When an O vacancy (charge +1) in amorphous InGaZnO4 of low density (4.75 g/cm³) is calculated with LAK on r²SCAN geometries (remark: not checked against measurements; a learned potential made the glass; such forms are almost never the stable ones; some sites may ionize in a larger cell), the average overall EPR linewidth (standard deviation) from In, Ga and H hyperfine interactions for 31 sites is 262.3 mT, the minimum standard deviation of the full EPR spectrum due to In, Ga and H hyperfine coupling among 31 sites is 51.2 mT, the SD of the complete ESR hyperfine pattern from In, Ga and H (maximum of 31 sites) is 700.3 mT and the 1σ scatter over 31 sites in the square root of the second central moment of the full ESR spectrum from In, Ga and H hyperfine splittings is 163.2 mT.